Formula; Symmetry; Case; Method; Remark; Result
Cu3SbSe4; I-42m, tetragonal; Rh dopant on a Sb site (RhSb), site fraction 1/4; r2SCAN+SOC; doubtful: it includes the strain energy of another functional's geometry; ΔE_sub 0.16 eV
Ca2CuZn4Si3; C222, orthorhombic; Sn dopant on a Si site (SnSi) (4-fold site), site fraction 1/9; BEEF-vdW; -; near-Fermi-level density of states (DOS, window half-width ≈ 0.4 eV) 0.275 states/eV per atom
ordered Ba0.5Sr0.5ZnSi0.5Sn0.5; P3m1, trigonal; neutral Zn interstitial (Zn_i), simulation box of 24 atoms; HSEsol; -; near-Fermi-level density of states (DOS, window half-width ≈ 0.4 eV) 0.256 states/eV per atom
CrPdAs; Pnma; (001) surface, 3.8 Å film; r²SCAN; doubtful: it includes the strain energy of another functional's geometry; surface energy 1.15 J m-2
Li2CaHfF8; I-4, tetragonal; Pb dopant on a Li site (PbLi) (site 2 of 2), site fraction 1/4; HSE; -; "computed largest energy gap near the Fermi level 5.172 eV; computed energy gap between occupied and unoccupied states 1.585 eV; net spin magnetic moment per cell 1 μB; largest atomic spin magnetic moment 0.205 μB"
ScSi; Pnma, orthorhombic; -; LDA; doubtful: it includes the strain energy of another functional's geometry; ΔHf -0.90 eV atom⁻¹
BaNiGe; Pnma, orthorhombic; Sb dopant on a Ge site (SbGe), site fraction 1/8; r2SCAN+SOC; doubtful: it includes the strain energy of another functional's geometry; ΔE_sub -0.61 eV
La2NiS; Cmcm; (001) surface, 8.2 Å film; r²SCAN; -; vacuum work function 2.63 eV
ScAgSn; P6_3mc, hexagonal; Cd dopant on a Sn site (CdSn), site fraction 1/12; r2SCAN+SOC; -; near-Fermi-level density of states (DOS, window half-width ≈ 0.4 eV) 0.306 states/eV per atom
In3Ga5P7As; Pmm2; Zn substituting for Ga (site 4 of 5), 1 in 10; r²SCAN; -; "unit cell dimension a 3.950 Å; lattice parameter b 3.979 Å; c-axis length 22.88 Å; mean distance between the dopant and its 4 nearest neighbours 2.400 Å; relative change in volume per atom -0.260 %"
Y2ZrN3; I4/mmm, tetragonal; neutral interstitial O atom (O_i), simulation box of 30 atoms; BEEF-vdW; -; near-Fermi-level density of states (DOS, window half-width ≈ 0.4 eV) 0.142 states/eV per atom
Rb2MgMnF6; Fm-3m, cubic; Ca dopant on a Mg site (CaMg), site fraction 1/4; GGA-PBEsol; -; ΔE_sub -0.77 eV
RuPt; R-3m, rhombohedral; -; PET-OMat-S (machine-learned potential); -; atomic volume 14.7 Å3/atom
Hf2MoGe2; P4/mbm, tetragonal; -; PET-OMat-S (machine-learned potential); -; bulk modulus 157 GPa
VTe5; Cmcm, orthorhombic; nanosheet, 1L; rVV10; -; computed electronic band gap 0.00 eV
CdSn5Se6; C2/m, monoclinic; neutral antisite Sn on the Se sublattice (SnSe) (site 2 of 2), 36-atom cell, chemical potentials of the pure elements; r²SCAN; -; E_f 1.78 eV
Mg3La3Pd2In; P-62m; -; r2SCAN+SOC; -; near-Fermi-level density of states (DOS, window half-width ≈ 0.2 eV) 0.587 states/eV per atom
MnP-type ZrTe (110) surface; Pnma, orthorhombic; 10.0 Å slab; HSE; -; computed electronic band gap 0.00 eV
NaSrRhF6; P312, trigonal; neutral F vacancy defect (VF), 27-atom cell, chemical potentials of the pure elements; r²SCAN; -; E_f 4.47 eV
ordered Al0.5In0.25Ga0.25Te0.25Se0.25S0.5; Pm, monoclinic; -; r²SCAN; -; atomic volume 27.6 Å3/atom
Ba5Mg4In4; P-1; neutral H interstitial, 26-atom cell, from the pure elements; MACE-MPA-0 (machine-learned potential); -; E_f -0.71 eV
TaWS4; Pmma, orthorhombic; -; HSE06+D3(BJ); -; ΔHf -1.13 eV atom⁻¹
Sn2Si5C4Ge3; Cm; -; GGA-PBEsol; -; bulk modulus 120 GPa
IrPt3Sb8; R-3; -; r2SCAN+SOC; doubtful; near-Fermi-level density of states (DOS, window half-width ≈ 0.4 eV) 0.384 states/eV per atom
La3Rh9P2; P-3m1, trigonal; neutral La vacancy defect (VLa) (site 2 of 2), simulation box of 28 atoms; r2SCAN-L; -; near-Fermi-level density of states (DOS, window half-width ≈ 0.4 eV) 0.807 states/eV per atom
YbPdZn; Pnma; (001) surface, 11.7 Å film; GGA-PBEsol; doubtful: the average over energy may be far from the value at the Fermi level itself, and can even change the other way; near-Fermi-level density of states (DOS, window half-width ≈ 0.2 eV) 2.344 states/eV per atom
Ag2Sn; -; (100) film, about 7 Å thick, with In for the outermost Sn; HISS; -; vacuum work function 3.92 eV
Y3Cu2In3; P31m, trigonal; neutral antisite Cu on the In sublattice (CuIn), 24-atom cell, chemical potentials of the pure elements; GGA-PBEsol; -; E_f 0.98 eV
Sc8P3S4O; R-3m, rhombohedral; -; HISS; -; near-Fermi-level density of states (DOS, window half-width ≈ 0.4 eV) 0.303 states/eV per atom
AuAl7; Fm-3m, cubic; Zn dopant on an Al site (ZnAl) (next to 12 Al), site fraction 1/56; HSE12s+SOC; doubtful; near-Fermi-level density of states (DOS, window half-width ≈ 0.4 eV) 0.318 states/eV per atom
Ag7Cu3; P4/mmm, tetragonal; -; EAM (force field); -; atomic volume 15.5 Å3/atom
YWN3 (001) surface; Cmcm, orthorhombic; 9.0 Å slab; r²SCAN; -; EA 4.84 eV